Calculated properties

1. Al (111)/LuRh2 (110) interface: r²SCAN+rVV10 interfacial work of separation 3.98 J/m2, shortest distance across the interface 2.38 Å, work function of Al minus that of LuRh2 -0.155 eV
2. Co2MnGa (100)/Ba2ZnN2 (001) contact: r²SCAN+rVV10 with HSE06 band edges (remark: this method failed a lab check: a barrier's change between two metals on one substrate) Schottky barrier Φ_n 0.904 eV, Schottky barrier Φ_p 0.279 eV
3. Ag(111) on ZrO2(001) (baddeleyite structure): r²SCAN+rVV10 (remark: this method failed a lab check: a work of adhesion's change between two substrates) interfacial work of separation 0.750 J/m2, work of adhesion (capped at twice the metal surface energy) 0.751 J/m2, wetting angle θ 113 deg; vs expt.: Ag on ZrO2: work of adhesion = 0.43 J/m² (liquid metal)
4. InAlSe3 (space group P61): r²SCAN+rVV10 mean atomic volume 26.6 Å³ per atom
5. Ni2Si (101)/MnTe (0001) interface: r²SCAN+rVV10 (remark: this method failed a lab check: work of separation) interfacial work of separation 1.64 J/m2
6. P4/nmm SnO(001) on R-3m La2GeI2(0001): r²SCAN+rVV10 with HSE06 band edges barrier height for holes going from SnO to La2GeI2 0.439 eV, barrier height for electrons going from La2GeI2 to SnO 0.0453 eV
7. Fm-3m Ag(111) on R-3m TlSbTe2(0001): r²SCAN+rVV10 shortest distance across the interface 2.74 Å, interface dipole barrier 0.887 eV
8. YP (100)/TaO2 (110) interface: r²SCAN+rVV10 interfacial work of separation 1.27 J/m2, shortest distance across the interface 2.25 Å, work function of YP minus that of TaO2 0.403 eV